Calculated properties

Calculations on the lutetium silver sulfide LuAgS2 (I4_1md) with r2SCAN+rVV10 yield a ρ of 6.97 g/cm3 and a crystal binding energy relative to isolated atoms of 4.98 eV/atom. With r2SCAN, we obtain for the iron zinc hydride FeZn2H6 (Fm-3m) a magnetic moment per atom of 0.00 μB per atom. Calculations on the barium germanide BaGe3 (P6_3/mmc) (wavelength: 633, thickness: 10) with PBEsol yield a lowest principal plasma energy of 2.85 eV, a reflectance at 633 nm of 56 %, a quasi-static Q_LSPR (−ε1/ε2) at 633 nm of 0.00, a color coordinate L* of 81, a red–green coordinate a* of -1 and a b* of 2. With r2SCAN, we obtain for glaserite-type K3NaCr2O8 a magnetic moment per atom of 0.00 μB per atom. With r2SCAN+rVV10, we obtain for BaAu2(SO4)4 (I422) a ΔEf of -1.38 eV/atom. With r2SCAN, we obtain for Ni2Zn2Ga (I4/mmm) a ρ of 8.70 g/cm3, an energy above the convex hull of competing phases of 31 meV/atom, a crystal binding energy relative to isolated atoms of 3.29 eV/atom and an electronic density of states at the Fermi level N(EF) of 0.32 per eV per atom. With an independent-particle absorption spectrum (r2SCAN+rVV10, shifted to HSE06's gap), we obtain for Sn2SBr2 (P-3m1) an optical absorption edge taken at α = 1 μm⁻¹ of 1.82 eV, a high-frequency dielectric constant ε∞ in the independent-particle approximation of 8.72, a spread of the absorption onset energy E_onset between polarisations of 0.78 eV and a theoretical optical absorption edge minus bandgap of 0.59 eV. With r2SCAN+rVV10, we obtain for ThNb2Si2C (P4/mmm) a ΔEf of -0.69 eV/atom. Calculations on Lu2HgO2Br4 (C2/m) with HSE06 yield a theoretical smallest valence-to-conduction band separation at the same k-point of 4.11 eV. Calculations on the calcium titanium oxide Ca2Ti3O8 (P2/m) with HSE06 yield a theoretical smallest valence-to-conduction band separation at the same k-point of 4.27 eV. With HSE06, we obtain for BiAsO4 (I41/a) an electronic contribution to the dielectric constant of 4.68, a lowest optical phonon frequency ω_opt(Γ) of 68 1/cm and a highest zone-centre vibrational frequency including the LO shift of 882 1/cm. With r2SCAN, we obtain for Zn4P2Se (I-4m2) an electronic contribution to the dielectric constant from r2SCAN of 10.11. Calculations on the strontium yttrium niobium oxide Sr2YNbO6 (P2_1/c) with r2SCAN yield an electronic contribution to the dielectric constant of 4.23, a lowest optical phonon frequency ω_opt(Γ) of 92 1/cm, a highest zone-centre vibrational frequency including the LO shift of 780 1/cm and an average frequency ω_avg of the polar lattice vibrations of 165 1/cm. With r2SCAN, we obtain for TmAl3(BO3)4 (R32) a ρ of 4.53 g/cm3 and an energy above the convex hull of competing phases of -15 meV/atom. With HSE06, we obtain for Zn3TeO6 (R3) a ΔEf of -1.32 eV/atom. Calculations on Sn2IF3 (Cmcm) with HSE06 yield a theoretical bandgap energy of 3.11 eV. Calculations on chalcopyrite BeGeN2 with HSE06 yield a ΔEf of -0.68 eV/atom. With r2SCAN+rVV10, we obtain for InGa2Se2S (Cm) a largest principal effective mass of holes of 2.10 m_0, an energy separation to the next band at the valence band maximum of 1.29 eV, a minimum energy separation to the next conduction band for states near the CBM of 0.66 eV, a smallest separation ΔE_min to the next band for near-edge hole states of 1.19 eV and an electron effective mass averaged in the layer plane of 0.16 m_0. Calculations on the rubidium phosphide Rb2P3 (Fmmm) with r2SCAN yield a ρ of 2.72 g/cm3, an energy above the convex hull of competing phases of -50 meV/atom and a crystal binding energy relative to isolated atoms of 2.90 eV/atom. With HSE06, we obtain for LiBi(IO3)4 (Cc) a theoretical smallest valence-to-conduction band separation at the same k-point of 4.34 eV. With a model fitted to full electron-phonon transport (PBEsol, on bands fitted to HSE06's, with spin-orbit coupling), we obtain for BeTe (F-43m) (carriers: holes) a peak directionally averaged thermoelectric power factor for holes, predicted by a model fit to full matrix elements of 27 μW/(cm K²). With r2SCAN, we obtain for stannite Cu2CdSiTe4 (I-42m) a magnetic moment per atom of 0.00 μB per atom. Calculations on ZrIn2 intermetallic (I4_1/amd) with r2SCAN yield an electron-phonon resistivity at 300 K of 23.8 μΩ cm. With r2SCAN+rVV10, we obtain for HgBrCl (Cmc21) a ρ of 5.93 g/cm3, an energy above the convex hull of competing phases of 6 meV/atom and a crystal binding energy relative to isolated atoms of 1.87 eV/atom. When HgBrCl (phase not stated) is measured, the density is 5.72 g/cm³.